Calculated properties

Experiment gives CuSbS2 (chalcostibite, Pnma) a density of 4.95 g/cm³ (natural mineral).
Task: estimate the r²SCAN result for CuSbS₂ in C2/c, monoclinic (treated as non-magnetic).
Answer: density 4.80 g/cm³ and cohesive energy 3.38 eV/atom

Task: estimate the r2SCAN+U result for Cs2K2Ti3F12 in C2/m.
Answer: density 3.95 g/cm³

Task: estimate the r²SCAN result for YAgO₂ (yttrium silver oxide) in P6₃/mmc, hexagonal.
Answer: density 5.76 g/cm³ and cohesive energy 5.64 eV/atom

Q: What does r²SCAN give for Li₂ZnSn intermetallic in Fm3̄m, cubic?
A: The density is 4.91 g/cm³, the energy above competing phases is 101 meV/atom, the cohesive energy is 2.23 eV/atom and the states at Fermi level is 0.27 per eV per atom.

Task: estimate the r²SCAN result for Y₃NiAl₃Ge₂ (yttrium nickel aluminum germanide) in P6̄2m, hexagonal.
Answer: density 5.28 g/cm³, energy above competing phases -15 meV/atom, cohesive energy 4.76 eV/atom and states at Fermi level 0.46 per eV per atom

Q: What does GGA-PBE give for NaBiS₂ (sodium bismuth sulfide) in R3̄m, rhombohedral?
A: The density is 5.03 g/cm³ and the cohesive energy is 3.19 eV/atom.

Q: What does r²SCAN give for IrAsP in P2₁/c, monoclinic?
A: The density is 10.07 g/cm³ and the cohesive energy is 5.10 eV/atom.

Task: estimate the r2SCAN+rVV10 result for LiNiI₃ (lithium nickel iodide) in P6₃22, hexagonal.
Answer: density 5.15 g/cm³, energy above competing phases 66 meV/atom and cohesive energy 2.86 eV/atom

Task: estimate the r²SCAN result for RbPrTa2O7 in P4/mmm.
Answer: density 6.92 g/cm³ and energy above competing phases 30 meV/atom

Measurements on VO2 (P21/c) find a density of 4.65 g/cm³ (monoclinic, X-ray density).
Q: What does r2SCAN+U+rVV10 give for VO2(M1) in P21/c?
A: The density is 4.68 g/cm³ and the energy above competing phases is -23 meV/atom.

Q: What does r2SCAN+rVV10 give for TlFr₄IBr₄ in P4mm, tetragonal?
A: The density is 6.39 g/cm³ and the energy above competing phases is 14 meV/atom.

Task: estimate the r²SCAN result for Ti₂TcAl intermetallic in Fm3̄m, cubic.
Answer: density 5.97 g/cm³, energy above competing phases 58 meV/atom, cohesive energy 5.32 eV/atom and states at Fermi level 0.35 per eV per atom

Experiment gives FeO2H (goethite, Pnma) a density of 4.28 g/cm³ (specific gravity).
Q: What does r²SCAN give for FeO₂H in Pna2₁, orthorhombic?
A: The density is 4.51 g/cm³, the energy above competing phases is 21 meV/atom and the cohesive energy is 4.60 eV/atom.

Q: What does r2SCAN+U give for Mn₂O₃F in Amm2, orthorhombic?
A: The density is 4.71 g/cm³ and the energy above competing phases is 34 meV/atom.

Q: What does r2SCAN+U give for ordered K₀.₅Na₀.₅NiO₂ in Cmcm, orthorhombic?
A: The density is 4.69 g/cm³.

Task: estimate the r²SCAN result for CsFe₂Zn₂As₃ (cesium iron zinc arsenide) in P4mm, tetragonal.
Answer: density 5.62 g/cm³, energy above competing phases 40 meV/atom and cohesive energy 3.00 eV/atom

Task: estimate the r²SCAN result for Mg₂H₁₃B₃ in C2, monoclinic.
Answer: density 0.58 g/cm³, energy above competing phases 11 meV/atom and cohesive energy 3.15 eV/atom

Task: estimate the r²SCAN result for CsPt3Pb in Cmcm (no spin).
Answer: density 10.90 g/cm³, cohesive energy 4.29 eV/atom and states at Fermi level 0.65 per eV per atom

Q: What does r²SCAN give for K₃CrMn₂P₃ (potassium chromium manganese phosphide) in C2/m, monoclinic?
A: The density is 3.02 g/cm³, the energy above competing phases is 20 meV/atom, the cohesive energy is 3.12 eV/atom and the states at Fermi level is 0.28 per eV per atom.

Task: estimate the r²SCAN result for TmCuAl intermetallic in P6̄2m, hexagonal.
Answer: density 7.91 g/cm³, energy above competing phases -69 meV/atom and states at Fermi level 0.56 per eV per atom

Q: What does r2SCAN+rVV10 give for Y6RuI10 in P-1?
A: The density is 5.05 g/cm³, the energy above competing phases is -2 meV/atom and the cohesive energy is 4.18 eV/atom.

Q: What does r²SCAN give for Cs₂BeHfO₄ (cesium beryllium hafnium oxide) in I4̄, tetragonal?
A: The density is 6.00 g/cm³ and the cohesive energy is 5.53 eV/atom.

Q: What does r²SCAN give for ordered Mg₀.₈Cd₀.₂Te in R3m, rhombohedral?
A: The density is 4.13 g/cm³, the energy above competing phases is 1 meV/atom and the cohesive energy is 2.89 eV/atom.

Q: What does r2SCAN+rVV10 give for Zr₂OsTe₂ (zirconium osmium telluride) in P3̄m1, trigonal?
A: The density is 7.97 g/cm³, the energy above competing phases is 482 meV/atom, the cohesive energy is 5.52 eV/atom and the states at Fermi level is 0.34 per eV per atom.